Computed values

clean Ru(0001), reaction Ru(tmm)(CO)3 → Ru(tmm)(CO)2* + CO* (Ru(tmm)(CO)3 = tricarbonyl(trimethylenemethane)ruthenium) at a full inhibitor layer of diethyl disulfide (bound by Et2S2 → 2 C2H5S*; 2.5 per nm²), less one molecule per cell,, 1.57 nm² surface unit cell, gas-phase pressure of 10 Pa | transition-state theory on rev-vdW-DF2//r2SCAN+rVV10 (remark: not checked against measurements; from a constrained structure, not a true saddle; the inhibitors move aside, over an unknown barrier; with estimated vibrations) | log10 of the reverse rate constant in s⁻¹ at 250 °C 9.5 | log10 of the reaction probability per impingement at T = 250 °C 0.0
bare TiN(100) slab, MoCl5 adsorbed on a full inhibitor layer of butylamine (bound by BuNH2 → C4H10N* + ½ H2; 5.6 per nm²), less one molecule per cell,, 1.78 nm² surface unit cell, gas-phase pressure of 10 Pa | transition-state theory on optB88-vdW//r2SCAN+rVV10 (remark: not checked against measurements; with estimated vibrations) | log10 of the equilibrium site occupancy (fraction of sites) by the intact molecule at 400 °C, neglecting reactions 0.0
amorphous SiO₂ film surface with an areal OH density of 4.1/nm², reaction O-H* + Mn(iPr-amd)2 → O-Mn(iPr-amd)* + HiPr-amd (Mn(iPr-amd)2 = bis(N,N'-diisopropylacetamidinato)manganese) at a full inhibitor layer of (dimethylamino)trimethylsilane (bound by SiMe3(NMe2) + H* → SiC3H9* + C2H7N; 2.8 per nm²), less one molecule per cell,, A = 1.45 nm² per cell | r2SCAN+rVV10 (remark: one patch of a glass that a learned potential made; the slab has a lower form) | q_B(reacting O, TS) from Bader charge analysis -1.53 e | q_B(reacting H, TS) from Bader charge analysis 0.62 e | q_B(reacting Mn, TS) from Bader charge analysis 1.43 e | q_B(reacting N, TS) from Bader charge analysis -1.30 e
clean W(110), full inhibitor layer of aniline (bound by aniline → C6H6N* + ½ H2), 1.48 nm² periodic slab, molecular surface concentration 2.7 nm⁻² | r2SCAN+rVV10 | largest pinhole diameter after desorption of the least strongly bound molecule 4.2 angstrom | fraction of surface area covered by the molecules' vdW spheres 0.90 | maximum pinhole diameter 1.9 angstrom | average adsorbate height above the surface (to the top atom of each molecule) 3.5 angstrom
clean Cu(110), reaction MoO2Cl2 → MoO2Cl* + Cl* at a full inhibitor layer of butanethiol (bound by BuSH → C4H9S* + ½ H2; 5.6 per nm²), 1.08 nm² surface unit cell, gas-phase pressure of 10 Pa | transition-state theory on rev-vdW-DF2//r2SCAN+rVV10 (remark: not checked against measurements; from a constrained structure, not a true saddle; the inhibitors move aside, over an unknown barrier; the product can fall back, so it assumes a further step that takes 1 s; the top may be a constrained point on the way into the layer; with estimated vibrations) | log10 of the net rate per site in s⁻¹ at 250 °C, ignoring competing reactions -19.0 | log10 of the net rate per site in s⁻¹ at 400 °C, ignoring competing reactions -14.9 | log10 of the net rate per site in s⁻¹ at 550 °C, ignoring competing reactions -13.8
amorphous HfO₂ film surface with an areal OH density of 6.7/nm², reaction O-H* + MoO2Cl2 → O-MoO2Cl* + HCl at a full inhibitor layer of bis(dimethylamino)dimethylsilane (bound by SiMe2(NMe2)2 + H* → SiC4H12N* + C2H7N; 1.7 per nm²), less one molecule per cell,, 1.19 nm² surface unit cell, gas-phase pressure of 10 Pa | transition-state theory on r2SCAN+rVV10 (remark: not checked against measurements; one patch of a glass that a learned potential made; with estimated vibrations) | Arrhenius activation energy of the gaseous product's desorption step, 400 °C 0.45 eV | log10(ν_des / s⁻¹) of the gaseous product at 400 °C 15.7 | common logarithm of k_des in s⁻¹ for the volatile product at 400 °C 12.3
a-Si₃N₄ with 4.3 NH₂/nm² and 4.3 NH/nm², reaction N-H* + MoCp2H2 → N-MoH(C5H5)2* + H2 (MoCp2H2 = bis(cyclopentadienyl)dihydridomolybdenum) at a full inhibitor layer of acetic acid (bound by AcOH + NH2* → C2H3O2* + NH3; 4.3 per nm²), less one molecule per cell,, A = 1.16 nm² per cell | optB88-vdW//r2SCAN+rVV10 (remark: not checked against measurements; a structure isn't fully relaxed; from a constrained structure, not a true saddle; its edge-sharing tetrahedra may be unusually reactive; one patch of a glass that a learned potential made; the slab has a lower form) | energy of the transition state with respect to the separated reactants 2.26 eV | activation energy from the adsorbed state 3.30 eV | transition-state energy difference between the inhibited and uninhibited surfaces (inhibited − uninhibited, each at its best site) 0.68 eV
amorphous MoO₃ with 4.1 OH/nm² (model of the native oxide on Mo), reaction [C2H5O]* + MoO2Cl2 → Cl* + [C2H5O]MoO2Cl at a full inhibitor layer of ethanol (bound by EtOH + OH* → C2H5O* + H2O; 3.4 per nm²), less one molecule per cell,, 1.46 nm² surface unit cell, gas-phase pressure of 10 Pa | transition-state theory on optB88-vdW//r2SCAN+rVV10 (remark: not checked against measurements; from a constrained structure, not a true saddle; in the adsorbed product the ligand only bridges to the surface; one patch of a glass that a learned potential made; the constraint may raise the top; the products lie above the transition state; with estimated vibrations) | log10 of the reverse rate constant in s⁻¹ at 400 °C 10.8
bare Mo(110), MoF6 adsorbed on a full inhibitor layer of butanal (bound by butanal → C4H7O* + ½ H2; 5.9 per nm²), 1.54 nm² cell | rev-vdW-DF2//r2SCAN+rVV10 (remark: not checked against measurements; the adsorbed precursor is ionized, so this holds only at about one per cell) | molecular adsorption energy (negative if bound) -1.34 eV
native oxide of Co metal (wurtzite CoO(0001) model, 5.7 bridging OH groups per nm²), reaction Ru(tmm)(CO)3 → C7H5O3Ru* + H* (by C-H scission, and then H2O leaves to the gas; Ru(tmm)(CO)3 = tricarbonyl(trimethylenemethane)ruthenium) at a full inhibitor layer of (dimethylamino)trimethylsilane (bound by SiMe3(NMe2) + H* → SiC3H9* + C2H7N; 2.8 per nm²), A = 1.40 nm² per cell | optB88-vdW//r2SCAN+rVV10 (remark: not checked against measurements; an unconfirmed saddle; this method nearly closes the oxide's gap) | energy of the transition state with respect to the separated reactants 2.53 eV | activation energy from the adsorbed state 3.03 eV | transition-state energy difference between the inhibited and uninhibited surfaces (inhibited − uninhibited, each at its best site) 2.33 eV
NH₂/H-terminated Si(100)-(2×1) (one of each per dimer, all NH₂ on the same side of the dimer row), Mo(CO)6 adsorbed, A = 1.18 nm² per cell | transition-state theory on HSE06-D3(BJ)//r2SCAN+rVV10 (remark: not checked against measurements) | log10[k_des,mol (s⁻¹)] at 150 °C 11.1 | log10[k_des,mol (s⁻¹)] at 250 °C 12.3 | log10[k_des,mol (s⁻¹)] at 350 °C 13.0